compound; space group; case; theory; remark; result
Cu3In5Sn3Sb; Amm2; +1.6% uniaxial strain along [010]; DFT-PBEsol; -; "d_max from In to its first coordination shell 3.491 angstrom; mean lateral strain ε_lat -0.647 %"
ordered In0.5Ga0.5Te; P-6m2; -; PET-OMAD-S+D3(BJ) (machine-learned potential); -; average volume per atom 30.3 Å³ per atom
ZrAl2; Fd-3m; -; PET-OMat-S (machine-learned potential); -; "VRH shear modulus G 84.32 GPa; E_VRH 201.5 GPa; C11 231.2 GPa; C12 49.48 GPa; C44 80.23 GPa; ν_H 0.195"
MgZrTa2O8; Cm; +1% biaxial strain in the (001) plane; DFT-PBE; -; "elastic strain energy 2.160 meV atom⁻¹; avg. in-plane stress (+ = tension) 2.855 GPa"
TaN; F-43m; on the lattice of HfN; DFT-PBEsol; -; "average distance from each atom to its closest neighbor 2.108 angstrom; mean distance d_avg of the 4 nearest atoms from the Ta site 2.108 angstrom"
In4Al4P4Sb3As; R3m; +0.5% biaxial strain in the (0001) plane; DFT (r2SCAN); -; average volume per atom 26.8 Å³ per atom
Ge5Si; P3m1; +2.25% biaxial strain in the (11-20) plane, other dimensions held; Tersoff (force field); without LO-TO splitting; highest Γ-point phonon frequency 404 cm-1
palmierite-type Ba3Nb2O8; -; +4.5% uniaxial strain along [1-100]; PW91; -; theoretical band gap 4.59 eV